DFT results

Compound	Space group	System	Functional	Remark	Result
SrAg₅	F4̄3m, #216	-	HSE06	-	near-Fermi-level density of states (DOS, window half-width ≈ 0.4 eV) 0.350 states/eV per atom
Y5NiSe4	I4/m	Br substituting for Se, 1 in 12	OFR2	-	near-Fermi-level density of states (DOS, window half-width ≈ 0.4 eV) 0.595 states/eV per atom
thortveitite-type scandium pyrogermanate	C2/m, #12	substitutional Ti impurity at the Ge site, substituted fraction x = 1/6	PBEsol	-	cell length a 6.474 Å; unit cell dimension b 8.735 Å; cell length c 4.968 Å; mean dopant–neighbour distance over the 4 closest atoms 1.819 Å; per-atom volume change ΔV/V0 0.570 %
TiGeO₄	P2₁2₁2, #18	substitutional Ga impurity at the Ge site, substituted fraction x = 1/8	HSE06	doubtful: the run may have ended in a false, metastable or unconverged electronic or spin state	theoretical widest DOS gap near the Fermi level EF 3.663 eV; theoretical E_gap (HOMO-LUMO) 0.000 eV
cesium tetrafluoroantimonate(III)	C2, #5	substitutional O impurity at the F site (1-fold site), substituted fraction x = 1/16	r2SCAN	-	substitution energy 2.52 eV
Ta₁₂Cr	R3̄m, #166	(101̄1)-oriented surface, film 13.8 angstroms in thickness	HSE06	doubtful: it includes the strain energy of another functional's geometry	surface energy σ 2.63 J/m2
MgGa₅AlN₂P₅	P1, #1	dopants far apart	TM	doubtful: it includes the strain energy of another functional's geometry	defect–defect interaction energy (negative if attractive) -1.116 eV
Sr₂BiF₂	I4/mmm, #139	(101)-oriented surface, film 15.5 angstroms in thickness	r2SCAN+SOC	-	surface energy σ 0.67 J/m2
tetragonal SrTiO3	I4/mcm	Gd substituting for Sr, 1 in 8	PBEsol	doubtful	total spin moment per cell 6.659 μB; largest on-site spin moment 6.753 μB
ZrTiSi	-	(001) film, about 7 Å thick (on the ordered crystal's own axes), with Nb for the outermost Zr	MS-PBEl	-	near-Fermi-level density of states (DOS, window half-width ≈ 0.2 eV) 0.861 states/eV per atom
HfV₂Ga₄	I4/mmm, #139	-	HSE06	doubtful: it includes the strain energy of another functional's geometry	formation energy -0.44 eV atom⁻¹
Hf2Zn2Ga	P4/mbm	(100) surface, 9.6 Å film	r2SCAN	-	mean NN distance 2.598 Å; height difference between the highest and lowest nuclei in the film 8.677 Å; shortest interatomic contact 2.430 Å
Sc2Si3	Fdd2	(100) surface, 9.0 Å film	MS1	-	near-Fermi-level density of states (DOS, window half-width ≈ 0.2 eV) 0.511 states/eV per atom
ordered Ti₂Ge₀.₅Si₀.₅	P4/mcc, #124	-	N12	-	near-Fermi-level density of states (DOS, window half-width ≈ 0.4 eV) 0.729 states/eV per atom
YRhF6	R-3	Pt substituting for Rh, 1 in 4	r2SCAN	-	cell length a 5.241 Å; cell length c 14.75 Å; mean dopant–neighbour distance over the 6 closest atoms 2.059 Å; per-atom volume change ΔV/V0 0.594 %
ordered SnSe₀.₅S₀.₅	Pm, #6	-	LDA	-	V/N 24.3 Å³ per atom
CaCo3V4O12	Im-3	neutral V vacancy, 40-atom cell, from the pure elements	AM05	doubtful: it includes the strain energy of another functional's geometry	defect formation enthalpy ΔHf 4.98 eV
Y₂CuSe	Cmcm, #63	(100)-oriented surface, film 7.7 angstroms in thickness	PET-OMAD-S (machine-learned potential)	-	surface energy σ 1.12 J/m2
Nb₂CN	Cmc2₁, #36	(110)-oriented surface, film 4.1 angstroms in thickness	PBEsol	-	near-Fermi-level density of states (DOS, window half-width ≈ 0.2 eV) 0.689 states/eV per atom
Hf₃Pt₂Se₁₀	C2/m, #12	2D form, layer number N = 1	HSE06+D3	-	ionization energy 5.81 eV
LaY4Se5	R-3m	neutral Se interstitial, 30-atom cell, from the pure elements	LDA	doubtful: it includes the strain energy of another functional's geometry	defect formation enthalpy ΔHf 0.34 eV
FeCo₂Pt₅Ni₂	P4/mmm, #123	-	HSE06	-	near-Fermi-level density of states (DOS, window half-width ≈ 0.2 eV) 0.412 states/eV per atom; spin polarization near EF -47.43 %; largest on-site spin moment 3.453 μB
YZn2Ge2	Cmcm	(001) surface, 4.0 Å film	HSE06	doubtful: it includes the strain energy of another functional's geometry	surface energy σ 0.86 J/m2
NiF3	R-3	(11-20) surface, 12.0 Å film	PBEsol	-	surface energy σ 0.73 J/m2
WIr₃Co₂	-	thin (110)-oriented layer, thickness: approx. 8 Å, indexing: ordered cell, substitution: Ni for outermost Co	BEEF-vdW	-	net magnetic moment μ 0.34 Bohr magnetons per atom
Pt₆Ag₅	C2/m, #12	(100)-oriented surface, film 14.7 angstroms in thickness	vdW-DF-C09	-	vacuum work function 5.30 eV
Rb3AuI2	I4/mmm	(100) surface, 10.2 Å film	WC	-	EA 1.69 eV
ScAgGa	-	thin (100)-oriented layer, thickness ≈ 9 Å, indexed as {11-20} in the underlying hexagonal cell, Au substituted for the outermost Ag	HSE03	-	theoretical Eg 0.00 eV
AcZn₂VN₄	I4̄2m, #121	(100)-oriented surface, film 8.0 angstroms in thickness	BEEF-vdW	-	ionization energy 5.30 eV
SrI2	R-3m	-	HISS	-	theoretical Eg^dir 5.370 eV; orientationally averaged effective hole mass (harmonic average) 0.880 m0
Cs2In2As2O	C2/m	(010) surface, 10.8 Å film	PBEsol	-	EA 3.06 eV
BeSiP₂	I4̄2d, #122	-	r2SCAN	-	incompressibility 100 GPa